## the sublimation Ag2(thd)2(PEt3)2(s) → Ag2(thd)2(PEt3)2(g), molecular crystal, space group P-1, 2 formula units per primitive cell
r2SCAN+rVV10//rev-vdW-DF2 results
remark: the same calculation in rev-vdW-DF2 missed its lab check on differences between like compounds
subl. enthalpy (298 K): 203.0 kJ mol⁻¹

## the sublimation VF5(s) → VF5(g), chain structure, space group Pnma, 8 formula units per primitive cell
r2SCAN-D4//rev-vdW-DF2 results
remark: the same calculation in rev-vdW-DF2 missed its lab check on differences between like compounds
subl. enthalpy (298 K): 49.6 kJ mol⁻¹

## solid Pd(C12H28NP2Te2)2 (C12H28NP2Te2 has SMILES CC(C)P(=[Te])(N=P([Te-])(C(C)C)C(C)C)C(C)C), molecular crystal, space group P-1, Z = 1 in the primitive cell
PBE0-D4//rev-vdW-DF2 results
remark: the same calculation in rev-vdW-DF2 missed its lab check on differences between like compounds
subl. enthalpy (298 K): 202.1 kJ mol⁻¹

## the sublimation Al2(NHtBu)2(NMe2)4(s) → Al2(NHtBu)2(NMe2)4(g), molecular crystal, space group P21/c, 2 formula units per primitive cell
r2SCAN-D4//rev-vdW-DF2 results
remark: the same calculation in rev-vdW-DF2 missed its lab check on differences between like compounds
subl. enthalpy (298 K): 117.5 kJ mol⁻¹

## solid Os(tfac)2(CO)2, ordered P-1 representation of a disordered molecular crystal, 2-formula-unit primitive cell, hypothetically packed as in the analogous Ru compound
rev-vdW-DF2 results
remark: this method missed its lab check on differences between like compounds; this functional's sublimation energies depend on the pseudopotentials
subl. enthalpy (298 K): 101.3 kJ mol⁻¹